DFT results

| Formula | System | Method | Remark | Cl-Hf distance at the transition state (a bond that the reaction forms) [Å] | Si-F distance at the transition state (a bond that the reaction forms) [Å] | Si-Cl distance at the transition state (a bond that the reaction breaks) [Å] | F-Hf distance at the transition state (a bond that the reaction breaks, shorter of two) [Å] | F-Hf distance at the transition state (a bond that the reaction breaks, longer of two) [Å] | Lower bound on the transition state's imaginary frequency [cm-1] |
|---|---|---|---|---|---|---|---|---|---|
| fluorinated m-HfO2(-111), F areal density 18.3 × 10¹⁴ cm⁻² | ligand transfer F* + SiHCl(CH3)2 → Cl* + SiHF(CH3)2, which hands Cl to a top Hf atom (originally bonded to 5 F and 3 O), simulation cell with a 1.31 nm² cross-section parallel to the surface | r2SCAN+rVV10 | the starting site has a lower form; the surface is metastable, as it has a lower form | 2.64 | 2.04 | 2.67 | 2.27 | 2.35 | 162 |